GaAlBiAs (space group I212121)
functional: PBE
remark: doubtful: it includes the strain energy of another functional's geometry
energy of mixing ΔE_mix (reference states: GaAlBi2 and GaAlAs2, both in space group P-4m2): 30.85 meV per atom